First-principles data

the intermediate in the aqueous cleavage of the Ge-S bond of Ge(OH)3-SGeH3 (a cluster model of sulfur-passivated germanium) by water (3 further explicit waters, in pure water, associative path; at this point: adduct) was studied in B3LYP-D4/C-PCM, where its d(Ge–S) for the bond to the leaving group equals 2.264 Å.
gaseous Ge(SMe)4 was studied in PBE0-D3(BJ), where its R(Ge-S), central atom-ligand equals 2.210 Å, its IAO atomic charge at the Ge center equals 0.63 e and its q_Bader(Ge), central atom equals 1.46 e.
the second transition state in the aqueous cleavage of the Ge-S bond of Ge(OH)3-SGeH3 (a cluster model of sulfur-passivated germanium) by H3PO4 (3 further explicit waters, etchant at 1 mol/L, associative path; at this point: Ge-S breaks and H transfer) was studied in B3LYP-D4/C-PCM, where its d(Ge–S) for the bond to the leaving group equals 3.205 Å and its magnitude of the imaginary wavenumber equals 68 cm-1.